DFT (PBEsol) gives beta-N4Si3 ((0001) plane strained biaxially by +1%) (remark: doubtful) a CBM effective mass of 0.86 m0. As measured, N4Si3 (amorphous) has an electron mass of 0.5 m_e (film, approximate value).